When a freestanding (001) film of orthorhombic TiO2 (brookite, space group Pbca) with a thickness of 6 cation layers (hkl for a 9.2 × 5.4 × 5.1 Å cell, ε_biax = -2%, bare) is calculated with one-shot HSE06 on r²SCAN+rVV10 orbitals and geometries (remark: not checked against measurements; these methods wrongly put other TiO2 phases below rutile), the energy relative to the bulk rutile (P42/mnm) phase without strain is 242.9 meV per cation and the energy of the equally strained crystal that it was cut from relative to the bulk rutile (P42/mnm) phase without strain is -20.4 meV per cation.